DFT results

According to r2SCAN with HSE06's shift, amorphous Hf57Al24Mg19 oxide (remark: a learned potential made the glass) has a theoretical Tauc gap of 5.66 eV and a refractive index at 633 nm of 1.937.

At the r2SCAN with HSE06's shift level, a-HfO2–Al2O3–ZrO2–La2O3 (51.9 mol% HfO2, 17.9 mol% Al2O3, 24.7 mol% ZrO2, 5.6 mol% La2O3) (remark: a learned potential made the glass) shows a theoretical Tauc gap of 5.46 eV and a refractive index at 633 nm of 2.012.

At the r2SCAN with HSE06's shift level, amorphous Ta59La26Hf15 oxide (remark: a learned potential made the glass) shows a theoretical Tauc gap of 4.95 eV and a refractive index at 633 nm of 2.053.

According to r2SCAN with HSE06's shift, a-SnO2–ZnO–SiO2–Al2O3 (57.3 mol% SnO2, 19.8 mol% ZnO, 18.7 mol% SiO2, 4.2 mol% Al2O3) (remark: a learned potential made the glass) has a theoretical Tauc gap of 2.86 eV and a refractive index at 633 nm of 1.917.